Crystal; Space group; Theory; Result; experiment
μ-Ta7Fe6; -; r2SCAN; "ratio of the second-greatest to the greatest of the three principal plasma energies 1; share of sunlight that a flat surface absorbs 38 %; transmittance of daylight through a film 10 nm thick 16 %; plasmonic quality −ε1/ε2 at 633 nm 0.04; reflectance at 633 nm 61 %; contrast of the reflectance between polarisations at 633 nm 3 points"; -
FeBe5; F-43m; r2SCAN; "density 3.31 g/cm³; energy above competing phases 77 meV/atom; states at Fermi level 0.33 per eV per atom"; FeBe5 (phase not stated): density = 3.289 g/cm³ (X-ray density)